Computed values

Within HISS, monoclinic S₈Se₂TaW₄ [Cm] is found to have a density of states within about 0.4 eV of the Fermi level of 0.160 states/eV per atom.